Within PBE0-D3(BJ)//ωB97X-D3(BJ), the gas-phase dissociative electron attachment e⁻ + HfCl2(OEt) → HfCl(OEt) + Cl⁻ (remark: not checked against measurements; the spin-orbit correction may lower a closed shell slightly too much) is found to have an Eth (thermochemical, 0 K) of 1.75 eV. Within CCSD(T)//ωB97X-D3(BJ), the process e⁻ + Sr(OH)₂ → Sr(OH) + OH⁻ (dissociative attachment, gas phase) (remark: not checked against measurements) is found to have an Eth (thermochemical, 0 K) of 2.69 eV. Within r2SCAN-D4//ωB97X-D3(BJ), the gas-phase dissociative electron attachment e⁻ + HfCp(OMe)2 → Hf(OMe)2 + Cp⁻ (remark: not checked against measurements) is found to have an Eth (thermochemical, 0 K) of 2.82 eV. Within r2SCAN-D4//ωB97X-D3(BJ), the gas-phase dissociative ionization e⁻ + BiPh2 → BiPh + Ph⁺ + 2 e⁻ (remark: not checked against measurements) is found to have an Eth (thermochemical, 0 K) of 10.29 eV.